Compound	Space group	System	Method	Remark	Average phonon-defect scattering rate at 1.5 THz due to force-constant changes only [ns⁻¹]	Average phonon-defect scattering rate at 2 THz due to force-constant changes only [ns⁻¹]	Average phonon-defect scattering rate at 3 THz due to force-constant changes only [ns⁻¹]	Average phonon-defect scattering rate at 4 THz due to force-constant changes only [ns⁻¹]	Average phonon-defect scattering rate at 6 THz due to force-constant changes only [ns⁻¹]
beta-Ga2O3	C2/m	interstitial Zn, charge +2, no free-carrier scattering, 1e20 defects/cm³	PBEsol (partly with r2SCAN force constants) + T-matrix and Boltzmann transport	the same calculation in r2SCAN missed its lab check on dopants that give free carriers; the defect's scattering is probably a little low	6.5	38	150	130	170